DFT results

compound & space group & case & method & result \\
\hline
Sr3AlO & Pm-3m & - & HSE06 & N(E) within ~0.2 eV of EF 0.730 states/eV per atom \\
Ba2Au2Sn & Immm & +3% biaxial strain in the (100) plane & r²SCAN+SOC & N(E) within ~0.2 eV of EF 0.323 states/eV per atom; average in-plane stress (tensile positive) 1.777 GPa \\
WRu3 & P63/mmc & - & HISS+SOC & N(E) within ~0.2 eV of EF 0.879 states/eV per atom \\
Mo4AlGeC2 & P-6m2 & - & PBEsol & N(E) within ~0.2 eV of EF 0.560 states/eV per atom; modulus of rigidity (Hill average) 107.3 GPa; E_Hill 275.6 GPa; stiffness matrix element C11 328.2 GPa; stiffness matrix element C12 111.7 GPa; stiffness matrix element C13 173.0 GPa \\